Computed values

Task: estimate the r2SCAN-D4//ωB97X-D3(BJ) result for dissociative ionization of gaseous AlBr3(C2H4) to AlBr3⁺ + C2H4 + 2e⁻ by electron impact (remark: not checked against measurements).
Answer: thermochemical onset at 0 K 10.76 eV

Task: estimate the r2SCAN meta-GGA result for Ni2B in I4/mcm (remark: not checked against measurements).
Answer: total Fermi surface area, summed over both spins 39.5 Å⁻², average Fermi velocity 4.07 ×10⁵ m/s and g(EF), electronic density of states per atom at the Fermi level 0.570 states/(eV atom)